Ge2SiN4 (R3m) was studied in WC (remark: doubtful: it includes the strain energy of another functional's geometry), where its ΔH_f equals -0.40 eV atom⁻¹.
Within r2SCAN, K6NbVSe8 (R3) is found to have a ΔH_f of -1.28 eV atom⁻¹.
Within PBE, HoCo4Sb12 (Im-3) is found to have a ΔH_f of -0.22 eV atom⁻¹.
Mn2NF (R-3m) was studied in PBE (remark: not the ground state), where its ΔH_f equals -0.69 eV atom⁻¹.
Ti5TaC6 (C2/m) was studied in PBEsol, where its ΔH_f equals -0.91 eV atom⁻¹.
Within PBEsol, K4BeP2 (R-3m) is found to have a ΔH_f of -0.36 eV atom⁻¹.
Within MACE-MPA-0 (machine-learned potential), B3AlN2P2 (P3m1) is found to have a ΔH_f of -0.50 eV atom⁻¹.
Within PBE, Ge5SiN8 (R-3m) (remark: doubtful: it includes the strain energy of another functional's geometry) is found to have a ΔH_f of -0.16 eV atom⁻¹.